First-principles data

Compound, Symmetry, Method, Wavelength of the reflectance dip [nm], R_min at the reflectivity dip [%]
MgFe2NiC, "P4/mmm, #123", r²SCAN, 500, 37
La4SeS3, Pm-3m, r²SCAN+rVV10, 520, 17
Ca2Ru2Si2B, "C2/m, #12", r²SCAN, 540, 40
Ni2Rh2AsP, "P4mm, #99", r²SCAN, 470, 47
Sc4Rh2CuGa, "R-3m, #166", r²SCAN, 540, 29
BaIr2B2, "Fddd, #70", r²SCAN, 690, 38
MgRuSb, Pnma, r²SCAN, 610, 44
Cr2Al, "P-3m1, #164", r²SCAN, 420, 48
MgZrRuIr, "F-43m, #216", r²SCAN, 520, 35
BaSrPdAg, "F-43m, #216", r²SCAN, 610, 45
Ho2Fe2O7, "Fd-3m, #227", r²SCAN+U, 610, 13
Ti6VRh5, "Immm, #71", r²SCAN, 440, 45
Pd6ZnAl5, "Immm, #71", r²SCAN, 450, 16
LaNiRuB2, "I-4m2, #119", r²SCAN, 730, 45
Sr5Al6, "P-6m2, #187", r²SCAN, 390, 47
DyTiGe, "P4/nmm, #129", r²SCAN, 720, 41
BaPtAl, "P4/nmm, #129", r²SCAN+rVV10, 410, 41
LaZnAl, "Pnma, #62", r²SCAN, 660, 57
La2YCu6, "P6/mmm, #191", r²SCAN, 490, 40
Sc6Cu5Ga, "Cmmm, #65", r²SCAN, 480, 34
TiPd6Sn, P4/mmm, r²SCAN, 400, 61
Ti3TaAl2C2, "P3m1, #156", r²SCAN, 540, 41
TaFeCoSn, F-43m, r²SCAN, 520, 51
ScMgRhIn3, Pmma, r²SCAN, 410, 54